Calculated properties

According to GGA-PBE, trigonal LiNbO3 has a formation energy from the elements of -2.62 eV per atom. When it is measured, the formation enthalpy is -1365.2 kJ/mol (hexagonal, 298 K).
According to MACE-MPA-0+D3(BJ) (machine-learned potential), indium gallium oxide (InGa3O6) (Cm) has a formation energy from the elements of -1.93 eV per atom.
According to PBE+D3(BJ), HgCdSeTe (Pmm2) has a formation energy from the elements of -0.29 eV per atom.
At the PET-OMat-S (machine-learned potential) level, Zr5CN4 (R-3m) shows a formation energy from the elements of -1.66 eV per atom.
At the r2SCAN+D3(BJ) level, InSbSeTe2 (R3m) (remark: doubtful: it includes the strain energy of another functional's geometry) shows a formation energy from the elements of -0.32 eV per atom.
At the MACE-MPA-0 (machine-learned potential) level, sodium indium copper oxide (NaInCu2O4) (Amm2) shows a formation energy from the elements of -1.05 eV per atom.
At the MACE-MPA-0 (machine-learned potential) level, zirconium niobium oxide (ZrNbO4) (P-4m2) shows a formation energy from the elements of -2.95 eV per atom.
At the PBE+U level, TlCrSiO4 (P213) shows a formation energy from the elements of -2.26 eV per atom.